Na₃AlP₂ (C2/c, no. 15)
functional: GGA-PBEsol
calculated widest gap near the Fermi level: 1.394 eV
calculated gap between filled and empty levels: 1.394 eV

Sb2SSeTe (R3m)
functional: r2SCAN+D3(BJ)
mean electron effective mass: 0.14 m_e

GeS (R3m, no. 160), neutral vacant sulfur site (Va_S), 32-atom cell, S-rich
functional: optB88-vdW
remark: doubtful: it includes the strain energy of another functional's geometry
formation energy: 2.05 eV

CsCl-type LiAg (Pm-3m), (110) surface, 8.8 Å film
functional: GGA-PBE
remark: doubtful: it includes the strain energy of another functional's geometry
surface energy: 0.62 J/m2

Hg2SSe (P3m1), (11-20) surface, 8.5 Å film
functional: GGA-PBEsol
mean distance to the nearest neighbour: 2.525 Å
distance between the film's outermost nuclei: 7.001 Å
shortest distance between two atoms: 2.475 Å

TiPd₂Te₄Se₂ (P3m1, no. 156), phosphorus-for-tellurium substitution (P_Te) (site 1 of 4), 1 in 16
functional: rev-vdW-DF2
density of states within about 0.4 eV of the Fermi level: 0.454 states/eV per atom

Bi₂Sb₄Se₆Te₃ (C2/m, no. 12)
functional: PET-OMat-S+D3(BJ) (machine-learned potential)
remark: without LO-TO splitting
highest zone-center phonon frequency: 177 cm-1

SnSi₄C₅ (R3m, no. 160)
functional: r2SCAN0
calculated widest gap near the Fermi level: 2.813 eV
calculated gap between filled and empty levels: 2.813 eV